| Crystal | Space group | Theory | Largest spin moment on one atom [μB] |
|---|---|---|---|
| Br6CeLa | P-6 | DFT-PBE | 0.994 |